With r2SCAN meta-GGA, we obtain for Rh5Mg (Cmmm) an interband contribution to ε_2 at 3 eV of 15 and an interband contribution to ε_2 at 5 eV of 4.9.